Calculated properties

Ga3B4P7 in I-4m2 was studied in MACE-MPA-0 (machine-learned potential), where its C44 equals 74.29 GPa, its Poisson's ratio from the Hill-averaged bulk and shear moduli equals 0.274, its calculated Vickers hardness (empirical relation) equals 8.253 GPa, its longitudinal wave velocity of the polycrystalline aggregate equals 6.858 km/s, its isotropic aggregate V_S equals 3.825 km/s and its elastic Debye temperature θ_D equals 515.3 K.
monoclinic Ti4Co7Ni in P2/m was studied in PBEsol, where its atomic volume equals 11.8 A^3/atom.
Within PBEsol, tetragonal ZrPd2Au in I4/mmm is found to have a wavenumber of the lowest-lying optical phonon at the Brillouin zone centre (negative if imaginary) of 124.5 cm⁻¹, an e-ph resistivity at 300 K (I ∥ ab) of 9.133 μΩ-cm, a phonon-induced electrical resistivity in the c direction at 300 K of 10.46 μΩ-cm, a dimensionless electron–phonon coupling λ_el-ph of 0.160 and an electron mean free path (EMFP) at 300 K of 16.82 nm.
Within HSE06, tetragonal Zr4FeCo in I422 is found to have a mean density of states in a window of roughly ±0.4 eV centred on E_F of 0.635 states/eV per atom.
Within N12, monoclinic Ag2Ga2SSe3 in C2 is found to have a wavenumber of the lowest-lying optical phonon at the Brillouin zone centre (negative if imaginary) of 30.83 cm⁻¹.
Within MACE-MPA-0 (machine-learned potential), Ti3VC2Ge2 in P3m1 is found to have a formation energy from the elements of -0.77 eV atom⁻¹.
Within r2SCAN, hexagonal Mg2Ge in P-62m is found to have a mean density of states in a window of roughly ±0.2 eV centred on E_F of 0.187 states/eV per atom.
tetragonal MgBeSi2P4 in I-4 was studied in PBEsol, where its isotropic aggregate V_S equals 4.394 km/s and its elastic Debye temperature θ_D equals 549.7 K.
In4AlPAs4 in Imm2 (+1% uniaxial strain along [100]) was studied in PBEsol, where its strain energy E_s equals 0.658 meV per atom and its axial stress under uniaxial loading (tensile positive) equals 0.795 GPa.
Within PET-OMat-S (machine-learned potential), monoclinic CaGa3Ge in Cm is found to have an atomic volume of 21.5 A^3/atom.
orthorhombic ScAl3N4 in Amm2 ((010)-plane biaxial strain: -1%) was studied in r2SCAN, where its cell parameter a equals 3.142 angstrom, its b-axis lattice constant equals 6.437 angstrom, its cell parameter along the c axis equals 8.922 angstrom, its crystal density equals 3.348 g cm⁻³, its mean nearest-neighbour distance equals 1.908 angstrom and its minimum first-shell coordination distance d_min of Sc equals 2.014 angstrom.
Within r2SCAN, rhombohedral Rb3LaBr6 in R-3 is found to have a crystal density of 3.290 g cm⁻³, a mean nearest-neighbour distance of 3.093 angstrom, a cell parameter a of 8.657 angstrom, a cell parameter along the c axis of 20.41 angstrom and an avg. NN distance at the La site (6 neighbors) of 2.948 angstrom.